{"formula": "BaFe(BO₃)₂", "sg": "P1̄, no. 2", "xc": "r2SCAN+U and HSE06", "electronic permittivity": 5.31, "ionic permittivity": 9.88, "refractive index": 2.31, "birefringence": 0.947, "reflectance below the gap": 0.156, "electronic polarisability [Å³ per formula unit]": 17.1}
{"formula": "CuPtPS₂", "sg": "Cmc2₁, no. 36", "xc": "r2SCAN with spin–orbit coupling", "remark": "The undoped crystal's own electrons and holes change the coefficient by 10 μV/K or more up to 10¹⁹ per cm³ at 300 K, up to 10¹⁹ at 600 K and up to 10²⁰ at 900 K, and the second set's often at heavier doping and lower temperature too. Those values, of which some even have their sign reversed, hang on the gap, and on giving electrons and holes the same relaxation time. r2SCAN usually makes a gap too narrow. HSE06 gives these bands a gap of 0.71 eV", "undoped Seebeck coefficient (a, 300 K) [μV/K]": 50, "undoped Seebeck coefficient (a, 600 K) [μV/K]": 22, "undoped Seebeck coefficient (a, 900 K) [μV/K]": 0, "undoped Seebeck coefficient (b, 300 K) [μV/K]": -80, "undoped Seebeck coefficient (b, 600 K) [μV/K]": -42, "undoped Seebeck coefficient (b, 900 K) [μV/K]": -32}